## LaCeCd2As2O2 (P4mm)
DFT-r2SCAN results
mean Bader charge (La): 2.03 e
mean Bader charge (Ce): 2.01 e
mean Bader charge (Cd): 0.42 e
mean Bader charge (As): -1.09 e
mean Bader charge (O): -1.34 e

## NaSbS2 (C2/m)
DFT-r2SCAN results
mean Bader charge (Na): 0.86 e
mean Bader charge (Sb): 1.25 e
mean Bader charge (S): -1.06 e